DFT results

r²SCAN+rVV10//rev-vdW-DF2 gives the decomposition of SiH2I2* to SiHI2* + H* over silicon-terminated tetragonal WSi2(112) with preadsorbed oxygen (12.9 atoms/nm²) (1.24 nm² cell) (remark: not checked against measurements; the surface itself rearranges; it may split as it lands; may include a further rebuilding of the surface) a reaction energy for separately adsorbed reactants and products of -0.38 eV.

r²SCAN+rVV10 predicts that the etch step F2(g) → F (on a further Si) + F (on its neighbour Si), with the surface's Si-Si and Si-Si parted, and Si-Si formed (the first reaction of F2 near the Si-Si back bond of (*Si)2(*SiH)SiH) on H-terminated Si(100)-(2×1), one H per dimer atom (1.18 nm² cell) (remark: not checked against measurements) has a reaction energy referenced to the separated reactants of -6.03 eV.